First-principles data

[ωB97X-D3(BJ)] gaseous BrCl⁻, doublet, anion of: bromine monochloride: Hirshfeld atomic charge of Br = -0.48 e, Hirshfeld atomic charge of Cl = -0.52 e, Br Hirshfeld spin population = 0.55, Cl Hirshfeld spin population = 0.45
[ωB97X-D3(BJ)] gaseous BrF3⁺, doublet, cation of: bromine trifluoride: Hirshfeld atomic charge of Br = 1.00 e, minimum Hirshfeld charge on a single F atom = -0.02 e, highest net charge on an individual fluorine atom from Hirshfeld population analysis = 0.04 e, Br Hirshfeld spin population = 0.53, lowest integrated spin density on a single F atom (Hirshfeld partitioning) = 0.06, highest Hirshfeld atomic spin density on any F atom = 0.21
[ωB97X-D3(BJ)] gaseous BrF5⁻, doublet, anion of: bromine pentafluoride: Hirshfeld atomic charge of Br = 0.57 e, minimum Hirshfeld charge on a single F atom = -0.34 e, highest net charge on an individual fluorine atom from Hirshfeld population analysis = -0.31 e, Br Hirshfeld spin population = 0.36, lowest integrated spin density on a single F atom (Hirshfeld partitioning) = 0.04, highest Hirshfeld atomic spin density on any F atom = 0.49